rhombohedral aluminium fluoride, Ti_i
functional: r2SCAN with HSE06 band edges
remark: a lower state may be missing; less sure for a partly filled d or f shell; the host's gap may be too narrow
E(+1/0) - E_VBM: 8.44 eV
E_CBM - E(+1/0): 2.07 eV
E(0/−1) - E_VBM: 9.01 eV
E_CBM - E(0/−1): 1.51 eV
E(−1/−2) - E_VBM: 10.17 eV
E_CBM - E(−1/−2): 0.35 eV

Si2H6 adsorbed on amorphous SiO2 with 4.1 Si-CH3 per nm², coverage 0.69 per nm², intact
functional: HSE06-D3//r2SCAN+rVV10
remark: not checked against measurements; one small patch, and a learned potential made the glass
E_slab+ads − E_slab − E_ads,free: -0.57 eV

Al(CH3CH(CH2)CH3)3Br adsorbed on the Al-terminated Al3Ta(110) surface
functional: optB88-vdW//rev-vdW-DF2
remark: the same calculation in rev-vdW-DF2 missed its lab check
reaction energy to form it from solid aluminum and gaseous HBr, CH4 and H2: 4.38 eV

SiCl3(ads) → SiCl2(ads) + Cl(ads) on the Ni(111) surface
functional: harmonic transition-state theory on r2SCAN+rVV10//rev-vdW-DF2
remark: the same calculation in rev-vdW-DF2 missed its lab check on barriers
log10 k_fwd (s⁻¹) at 200 °C: 12.2
log10 k_fwd (s⁻¹) at 300 °C: 12.2
log10 k_fwd (s⁻¹) at 400 °C: 12.2
log10 of the backward rate constant in site⁻¹ s⁻¹ at 300 °C and unit coverages: 5.3

interstitial H in amorphous In-Ga-Zn oxide (In:Ga:Zn = 5:1:6), 162-atom sample no. 4
functional: HSE06 + transition-state theory with r2SCAN prefactors
remark: a learned potential made the glass; the activation energy is too high, to judge by measurements
log10 diffusion coefficient (cm²/s) of the defect with charge +1 at T = 100 °C: -15.0
log10 diffusion coefficient (cm²/s) of the defect with charge +1 at T = 200 °C: -12.2
log10 diffusion coefficient (cm²/s) of the defect with charge +1 at T = 300 °C: -10.3
log10 diffusion coefficient (cm²/s) of the defect with charge +1 at T = 400 °C: -9.0

Na and Ga co-doped wurtzite ZnO (4.17% and 4.17% of cation sites, respectively), fully relaxed, single Zn44Na2Ga2O48 SQS
functional: DFT-r2SCAN
remark: not checked against measurements
c-axis longitudinal speed of sound under open-circuit conditions: 6.39 km/s

SiHCl* on Ni/Si-terminated NiSi(111)
functional: r2SCAN+rVV10//rev-vdW-DF2
remark: the same calculation in rev-vdW-DF2 missed its lab check
formation energy (gas-phase references: SiH4, HCl, H2): -1.75 eV

rutile polymorph of TiO2, coherent (101) epitaxy on WO2, film symmetry P1, undistorted rutile basis, one domain at 0 K with the strain frozen
functional: DFT (LDA)
remark: the same calculation in r2SCAN+rVV10 missed its lab check; undoped rutile TiO2 comes out much too soft
mean static dielectric constant ε_0: 117
through-thickness static relative permittivity: 111
static dielectric constant ε_0 in the a direction: 81.5
static κ along the b axis: 93.0
c-axis static κ: 176

dissociative electron ionisation of an isolated SbOCl2 molecule giving neutral SbCl2, O⁺ and 2 outgoing electrons
functional: ωB97M-V//ωB97X-D3(BJ)
remark: not checked against measurements
0 K thermochemical threshold energy: 16.72 eV

the gas-phase dissociation AlCl2(NH2) → AlCl2 + NH2
functional: PBE0-D3(BJ)//ωB97X-D3(BJ)
remark: not checked against measurements
BDE at 0 K: 4.37 eV

gaseous BBr2OCHO
functional: ωB97X-D3(BJ)
electric dipole magnitude: 2.09 D

Pca2₁ HfO2 with 3.12% Sr on cation sites, compensated by vacancies on 1.56% of O sites, (001) film, -1% epitaxial strain, one Hf31SrO63 SQS supercell
functional: DFT-PBEsol
remark: not checked against measurements
lattice constant a: 5.188 Å
b-axis length: 4.973 Å
lattice constant c: 5.099 Å